Calculated properties

aqueous equilibrium [Sc(C3H2O4)(H2O)4]⁺ + H2O ⇌ [Sc(C3H2O4)(OH)(H2O)4] + H⁺, ligand, in any protonation state: malonate by r²SCAN-D4/SMD//B3LYP-D4 with no outer waters and a literature proton hydration energy (remark: the same calculation in ωB97M-V/SMD missed its lab check; the method's mean absolute error on like measurements is 4.0 log units) => pK_a at 25 °C 4.7
dissociation equilibrium [Co(C3H3O4)(H2O)5]²⁺ ⇄ H⁺ + [Co(C3H2O4)(H2O)4]⁺ + H2O in aqueous medium, ligand, in any protonation state: malonate by PBE0-D3(BJ)/SMD//B3LYP-D4 with no outer waters and a literature proton hydration energy (remark: the same calculation in ωB97M-V/SMD missed its lab check; the method's mean absolute error on like measurements is 4.1 log units) => pK_a at 25 °C -5.4
aqueous deprotonation with ligand loss [Ce(C2H4NO2)2(H2O)5]⁺ → [Ce(C2H4NO2)2(OH)(H2O)3] + H2O + H⁺, ligand, in any protonation state: glycinate by ωB97M-V/SMD//B3LYP-D4 with no outer waters and a literature proton hydration energy (remark: this method missed its lab check; the method's mean absolute error on like measurements is 4.1 log units) => pK_a at 25 °C 10.7, standard Gibbs energy of reaction (Δ_rG°) at 25 °C 61.0 kJ mol⁻¹
reaction [Ce(C4H5O6)(H2O)6]²⁺ ⇌ [Ce(C4H4O6)(H2O)6]⁺ + H⁺ in aqueous solution, ligand, in any protonation state: L-tartrate by PBE0-D3(BJ)/SMD//B3LYP-D4 with no outer waters and a literature proton hydration energy (remark: the same calculation in ωB97M-V/SMD missed its lab check; the method's mean absolute error on like measurements is 4.1 log units) => pK_a at 25 °C 1.2